Zr2S3Te, sheet
functional: DFT (PBE)
theoretical band gap: 0.0 eV

Cd4HgTe5 (space group R3m)
functional: Stillinger-Weber (force field)
elastic constant C44: 16.98 GPa

Al3Zn (space group Pm-3m)
functional: PET-MAD-S 1.6 (machine-learned potential)
energy of formation: 0.0 eV per atom

SbBr3 (space group R-3), sheet, 2 layers
functional: r2SCAN+D3(BJ)
cleavage energy: 0.2 J/m²

InAlO3 (space group C2/m), (100) surface, 12.8 Å film
functional: DFT (r2SCAN)
ionization potential: 7.0 eV

Ag2InGaSe4 (space group I-4), (100) surface, 15.0 Å film
functional: DFT (PBEsol)
surface energy: 0.6 J/m²

NaBiS2 (space group R-3m, #166), (11-20) slab, 8.1 Å slab
functional: HSE06@PBE
ionization potential: 5.2 eV

thortveitite-type Zn2V2O7
functional: DFT (PBEsol)
mean distance from Zn to its 6 nearest neighbours: 2.113 Å

BaZnAsF (space group P4/nmm)
functional: hybrid DFT (HSE06)
theoretical band gap: 1.1 eV

SnO2, In substituting for Sn in a sheet, 8.33% In
functional: hybrid DFT (HSE06)
net spin moment of the cell: 1 μB
largest spin moment on one atom: 0.150 μB

AuCuSn2, (010) slab, film thickness ca. 11 Å, {0001} surface in the underlying hexagonal setting, Si substitution at the outermost Sn positions
functional: DFT (r2SCAN)
density of states within about 0.2 eV of the Fermi level: 0.462 states/eV per atom

TiVO4 (space group Pmn21), (010) surface, 3.7 Å film
functional: DFT (r2SCAN)
ionization potential: 5.1 eV